First-principles data

According to PBEsol, Sm<sub>3</sub>Co<sub>6</sub>Sn<sub>5</sub> in Immm (remark: 4f moments left out) has a magnetization M of 0.00 μB/atom.